rev-vdW-DF2 gives Ir in place of one Si atom 3.5 Å below the Ni-terminated δ-Ni2Si(100) surface (axes b < a < c) (remark: this method missed its lab check on pure metals; the clean slab may be magnetic) a substitutional energy of Ir at the Si site (μ_Ir and μ_Si from the pure solids) of 2.75 eV. rev-vdW-DF2 gives the reaction SiI3* → SiI2* + I* on Si-terminated Mo5Si3(110) (remark: the barrier may be too low, as DFT didn't follow the whole path; the saddle is mainly another motion than the bond's breaking) a silicon-iodine distance in the activated complex (bond being broken) of 2.98 angstrom, a ν‡ (magnitude of the imaginary frequency, fixed slab) of 95 cm^-1, a q_Bader(ads) at the TS of -0.55 e and a zero-point energy contribution to the forward activation barrier of -0.01 eV. r2SCAN ΔSCF predicts that a Zn atom (neighbours O at 2.03, 2.03, 2.05 and 2.15 Å; H at 1.76 Å; nearest metal Zn at 2.75 Å; 1.76 Å from the defect) at interstitial H (charge -1; as H on metal; nearest metals Zn at 1.8 Å, Zn at 1.8 Å, Zn at 2.5 Å, Zn at 2.7 Å and In at 3.0 Å) in amorphous In-Ga-Zn-O (In:Ga:Zn = 1:1:2) (remark: not checked against measurements; a learned potential made the glass; usually not the lowest form at this charge; without the cell's charged background, about 0.2 eV higher per unit of positive charge) has a ΔBE(Zn 2p) relative to the Zn mean in the defect-free film of -0.23 eV. r2SCAN+rVV10 gives the removal of one surface atom as NH3(g) on AlN(0001), with three F for every four top Al atoms, after adsorbing 4.0 HF per nm² (1.00 nm² cell) (remark: not checked against measurements; a rebuilt layer, which a real surface needn't reach; an upper bound; the polar slab has an unscreened field) a removal energy of the most easily removed site found, with surface species providing any ligands of 2.76 eV. rev-vdW-DF2 gives Zn_Se defect in a free-standing 2H-WSe2 monolayer (remark: such values missed their lab check) a double acceptor level (-1/-2) above E_v of 2.16 eV, a double acceptor level (-1/-2) below E_c of -0.56 eV and a (-1/-2) charge transition level relative to the vacuum level of -3.15 eV. ωB97M-V/C-PCM//B3LYP-D4 gives hydrolytic Si–Cl bond cleavage by aqueous acid (H3O⁺) in the Si(SiH3)3–Cl cluster model of halogen-etched Si (no further explicit waters, etchant at 1 mol/L, direct path with no adduct) (remark: this method missed its lab check; with so few waters the barrier may be far off) an overall free-energy barrier ΔG‡ (25 °C, largest climb from the reactants or any earlier minimum) of 170.3 kJ/mol and a log10 of the pseudo-first-order Eyring rate constant per bond in s⁻¹ at 25 °C and 1 mol/L etchant of -17.0. r2SCAN gives an O atom (bonded to 2 In and 1 Ga; 2.68 Å from the defect) at interstitial H (charge +1; as a hydroxyl; nearest metals In at 2.7 Å, In at 2.7 Å, In at 2.9 Å, Zn at 3.1 Å and In at 3.1 Å) in amorphous In-Ga-Zn-O (In:Ga:Zn = 10:1:1) (remark: not checked against measurements; a learned potential made the glass; without the cell's charged background, about 0.2 eV higher per unit of positive charge; with the core hole its sign may differ) an initial-state ΔBE(O 1s) vs. the O mean in the defect-free film of -0.08 eV and a ΔE_B(O 1s, initial state) with respect to the same site in the defect-free cell of 0.00 eV. rev-vdW-DF2 gives an ordered monolayer of the amine C4H11N (R-NH2 → RNH2*, R = butyl) on clean rutile GeO2(110) (remark: this kind of calculation missed its lab check; sensitive to the slab's thickness; at one density or more, not every molecule is bonded to the surface) an energetically most favorable coverage on a per-molecule basis (out of 2.8, 3.74 and 4.2) of 2.80 molecules/nm².